* the aqueous cleavage of the Ge-O bond of Ge(OH)F2-OSiH3 (a cluster model of SiGe's oxide) by HF with H3O⁺, 3 further explicit waters, etchant at 1 mol/L, its parts already together, associative path: B3LYP-D4/C-PCM (remark: this method missed its lab check) Gibbs energy rise at 25 °C (between the two points that set ωB97M-V's barrier) 44.2 kJ/mol
* aqueous Ti(OH)2F-OTi(OH)3 + HCl reaction (Ti–O cleavage, TiO2 cluster model), via initial addition of the incoming ligand to the metal, 1 M etchant as a preformed complex, 3 added explicit waters: B3LYP-D4/C-PCM (remark: this method missed its lab check; a lower path may exist; the metal has fewer neighbors than in many solids, so may react far more easily than its film; the metal may hold too few waters; ωB97M-V's barriers on metals are below measured ones; forms with a further bridge, which can be much lower, were left out) Gibbs energy rise at 25 °C (between the two points that set ωB97M-V's barrier) 47.7 kJ/mol
* aqueous-phase hydrolysis of the Si-O linkage by H3O⁺ in the Si(OH)3-OSiH3 cluster representing SiO2, 6 additional explicit water molecules, 1 M etchant, associative mechanism: B3LYP-D4/C-PCM (remark: this method missed its lab check; probably too high, as the hydronium must stay beside the bond) Gibbs energy rise at 25 °C (between the two points that set ωB97M-V's barrier) 80.2 kJ/mol
* the aqueous oxidation of the Ge-Si bond of Ge(SiH3)(OH)F-SiH3 (a cluster model of SiGe) by HO2⁻, 3 further explicit waters, etchant at 1 mol/L, multistep oxidation: B3LYP-D4/C-PCM (remark: this method missed its lab check; ωB97M-V's barriers for Ge and SiGe are far above those from measured etch rates) Gibbs energy rise at 25 °C (between the two points that set ωB97M-V's barrier) 43.2 kJ/mol
* Nb–N bond breaking by HF2⁻(aq) in the NbO(OH)2-NHNbO(OH)2 cluster model of an oxidized Nb nitride surface, plus 3 explicit H2O, etchant conc. 1 M, route beginning with attachment of the incoming group to the metal: B3LYP-D4/C-PCM (remark: this method missed its lab check; the vibrations don't confirm a saddle; the metal has fewer neighbors than in many solids, so may react far more easily than its film; the metal may hold too few waters; ωB97M-V's barriers on metals are below measured ones; forms with a further bridge, which can be much lower, were left out) Gibbs energy rise at 25 °C (between the two points that set ωB97M-V's barrier) 24.1 kJ/mol
* breaking of the Si-N bond by OH⁻(aq) in SiN_x modeled as the cluster SiF3-N(SiH3)2, 1 further explicit water, etchant at 1 mol/L, associative path: B3LYP-D4/C-PCM (remark: this method missed its lab check; with so few waters the barrier may be far off; ωB97M-V's Si-N barriers are far below those from measured etch rates) Gibbs energy rise at 25 °C (between the two points that set ωB97M-V's barrier) 90.4 kJ/mol